Computed values

## SrMg3S4 in P4/mmm
r²SCAN results
crystal density: 2.913 g/cm3
avg. NN distance rNN: 2.575 Å
unit cell dimension a: 3.917 Å
lattice constant c: 10.73 Å
avg. NN distance at the Mg site (6 neighbors): 2.719 Å